Computed values

## Pt2Se (P21/m)
r2SCAN+rVV10 results
volume: 18.3 Å³/atom